Calculations on the H_i-S_O complex in m-HfO2 (charge +3, on the O site with 3 Hf at 2.04 to 2.14 Å, atom: S with 1 O at 1.70 Å and 4 Hf at 2.50 to 3.23 Å, part of the defect) with r²SCAN yield a Bader charge of S (ground state) of -0.10 e.
Calculations on S bound to the Rh vacancy in RhSi (Pnma, orthorhombic) (S next to 4 Si and 1 Rh) with r²SCAN yield a Bader charge of S of -1.27 e and a Bader volume of S of 17.8 Å³.
With r2SCAN on r2SCAN+rVV10 geometries, we obtain for an S atom (in SH; bonded to H, and to Si of the surface) of reacted H2S (split into SH (on Si) and H (on C)) on clean (11-20) surface of the 4H polytype of SiC (coverage 0.93 per nm²) (remark: other products may be lower) a Bader charge of S (ground state) of -0.74 e, a Bader charge of S (with the core hole, counting its charge) of -0.44 e and an adsorbate's gain of Bader electrons with the core hole (which overstates the charge transfer) of 0.33.
With r2SCAN on r2SCAN+rVV10 geometries, we obtain for an S atom (bonded to 2 C) of intact adsorbed thiophene on bare Ge(100), with buckled dimers (p(2×2)) (coverage 0.78 per nm²) a Bader charge of S (ground state) of 0.01 e.
With r²SCAN, we obtain for Nb on Mo's site next to interstitial H in 2H-MoS2 (P63/mmc) (2H polytype, at the measured lattice, charge 0) a Bader charge of S (one atom 0.9 Å from the defect's centre) of -0.54 e, a Bader charge of S (mean over 2 atoms 2.5 Å from the defect's centre) of -0.70 e, a Bader charge of S (one atom 3.1 Å from the defect's centre) of -0.70 e, a Bader charge of S (one atom 3.4 Å from the defect's centre) of -0.65 e, a Bader charge of Mo (mean over 2 atoms 3.6 Å from the defect's centre) of 1.22 e and a Bader charge of S (mean over 2 atoms 3.9 Å from the defect's centre, the lower in value of 2 sorts there) of -0.69 e.
Calculations on cleavage through a sheet of S on Si sites in the (001) plane of MoSi2 (I4/mmm) (C11b structure, 2.44 S per nm² or 1 per 4 primitive cells of the plane, neutral cell, cut between atomic planes 1.33 Å apart, with Si outermost on both sides, with S on the relaxed surface after cleaving) with r²SCAN yield a Bader charge of S of -0.76 e, a shortest S-Mo distance of 2.553 Å and a height of S above the outermost host atom of 0.02 Å.
Calculations on S_i diffusion in Ta (Im-3m, cubic) (at the highest saddle for diffusion in three dimensions, S next to 8 Ta) with r²SCAN yield a Bader charge of S of -1.50 e and a Bader volume of S of 16.0 Å³.